crystal & case & functional & remark & Ea(from adsorbed state, 250 °C) in the Arrhenius rate law [eV] & log10 of the first-order pre-exponential factor for reaction of the adsorbed species in s⁻¹ at 250 °C & decadic logarithm of the rate coefficient in s⁻¹ for reaction out of the adsorbed state at 250 °C & log10(k_rev/s⁻¹) at 250 °C & log10 of the reaction probability per surface collision at 250 °C \\
\hline
methyl-functionalized amorphous SiO₂ (model of SiOCH) with 2.8 Si-CH₃/nm² and 1.4 OH/nm² & reaction OH* + imidazole → N2C3H3* + H2O, surface cell area 1.45 nm², p = 10 Pa & transition-state theory on r²SCAN+rVV10 & this method missed its lab check on sticking probabilities; one patch of a glass that a learned potential made; the slab may have a lower form & 2.30 & 12.9 & -9.3 & -1.2 & -17.3 \\